LDA gives Cs₂TeI₆ (Fm3̄m, cubic) a volume per atom of 40.6 Å^3/atom.
TASK predicts that SrPdH6 (R-3m) has a hole effective mass (harmonic mean over directions) of 0.474 m₀.
HSE06+BSE gives Mg2AsN3 (Cmc21) a RI at 589 nm (incl. excitons) of 2.226.
HSE06 predicts that YGa (Cmcm, orthorhombic) has a theoretical band-gap energy of 0.00 eV.
PBEsol predicts that InNiSb (F4̄3m, cubic) (remark: without LO-TO splitting) has a highest Γ-point phonon frequency of 163 cm^-1.
HSE06 predicts that Ag₅Cu (P4/mmm, tetragonal) has an enthalpy of formation of 0.03 eV/atom.
r²SCAN predicts that Zn₂Cd₂SSeTe₂ (Fmm2, orthorhombic) has a hole effective mass (harmonic mean over directions) of 0.249 m₀, a highest Γ-point phonon frequency of the simulation cell of 262.4 cm^-1 and a formation energy referenced to the I4̄2m phases of Cd₄SSeTe₂ and Zn₄SSeTe₂ of 13.27 meV/atom.
PBEsol0 gives CrSbF6 (R-3) (on the lattice of MoSbF6) (remark: doubtful: it relaxed to a cell whose proportions differ from the given one's by over 8%) a theoretical band-gap energy of 5.34 eV.